DFT results

the gas-phase dissociative ionization e⁻ + HfEtCl2 → HfCl2⁺ + C2H5 + 2 e⁻ was studied in PBE0-D3(BJ)//ωB97X-D3(BJ) (remark: not checked against measurements), where its 0 K thermochemical threshold energy equals 10.34 eV.

Within PBE0-D3(BJ)//ωB97X-D3(BJ), the Se(NH2) + Br⁻ channel of DEA to gaseous SeBr(NH2) (remark: not checked against measurements) is found to have a 0 K thermochemical threshold energy of -1.11 eV.

the gas-phase reaction e + BOF → BF + O⁺ + 2e was studied in B2GP-PLYP-D3(BJ)//ωB97X-D3(BJ) (remark: not checked against measurements), where its 0 K thermochemical threshold energy equals 21.10 eV.

the breakup of a free Ni(OAc) molecule into atomic nickel and OAc⁻ on electron capture was studied in ωB97M-V//ωB97X-D3(BJ) (remark: not checked against measurements), where its 0 K thermochemical threshold energy equals 0.90 eV.

the reaction RuOBr2(g) + e⁻ → RuBr2⁺(g) + O(g) + 2e⁻ was studied in r²SCAN-D4//ωB97X-D3(BJ) (remark: not checked against measurements; a ground state's spin is unsure), where its 0 K thermochemical threshold energy equals 13.69 eV.

Within r²SCAN-D4//ωB97X-D3(BJ), the gas-phase dissociative electron attachment e⁻ + MgEt2 → MgEt⁻ + C2H5 (remark: not checked against measurements) is found to have a 0 K thermochemical threshold energy of 1.28 eV.

Within r²SCAN-D4//ωB97X-D3(BJ), the gas-phase dissociative electron attachment e⁻ + GeMe2(NH2)2 → GeMe2(NH2)⁻ + NH2 (remark: not checked against measurements) is found to have a 0 K thermochemical threshold energy of 2.35 eV.

the gas-phase dissociative electron attachment e⁻ + GeCl3(OSiMe3) → GeCl3 + OSiMe3⁻ was studied in ωB97M-V//ωB97X-D3(BJ) (remark: not checked against measurements), where its 0 K thermochemical threshold energy equals 1.50 eV.

Within PBE0-D3(BJ)//ωB97X-D3(BJ), the reaction CoH(CO)2(g) + e⁻ → CoH(CO)⁻(g) + CO⁺(g) + e⁻ (remark: not checked against measurements; the double hybrid and the other functionals disagree) is found to have a 0 K thermochemical threshold energy of 13.91 eV.

the dissociative (e,2e) ionization of gas-phase Cd(OH)2 to OH⁺ and neutral Cd(OH) was studied in CCSD(T)//ωB97X-D3(BJ) (remark: not checked against measurements), where its 0 K thermochemical threshold energy equals 16.45 eV.

the gas-phase reaction e + HfF(OH)3 → Hf(OH)3 + F⁺ + 2e was studied in PBE0-D3(BJ)//ωB97X-D3(BJ) (remark: not checked against measurements), where its 0 K thermochemical threshold energy equals 24.19 eV.

Within PBE0-D3(BJ)//ωB97X-D3(BJ), the gas-phase dissociative ionization e⁻ + AlH3(OMe2) → AlH2(OMe2)⁺ + H + 2 e⁻ (remark: not checked against measurements) is found to have a 0 K thermochemical threshold energy of 8.87 eV.

Within PBE0-D3(BJ)//ωB97X-D3(BJ), the reaction GeH2(AsH3)(g) + e⁻ → GeH(AsH3)⁺(g) + H(g) + 2e⁻ (remark: not checked against measurements) is found to have a 0 K thermochemical threshold energy of 9.61 eV.

the gas-phase dissociative electron attachment e⁻ + Fe(CO)(NO)2 → Fe(CO)(NO)⁻ + NO was studied in r²SCAN-D4//ωB97X-D3(BJ) (remark: not checked against measurements), where its 0 K thermochemical threshold energy equals 1.50 eV.

Within r²SCAN-D4//ωB97X-D3(BJ), the gas-phase reaction e + CH3CHF → CH3CH + F⁺ + 2e (parent molecule: 1-fluoroethyl radical) (remark: not checked against measurements; a ground state's spin is unsure) is found to have a 0 K thermochemical threshold energy of 22.65 eV.

Within B2GP-PLYP-D3(BJ)//ωB97X-D3(BJ), the gas-phase dissociative ionization e⁻ + MoCpH(CO)3 → MoH(CO)3⁺ + Cp + 2 e⁻ (remark: not checked against measurements) is found to have a 0 K thermochemical threshold energy of 12.59 eV.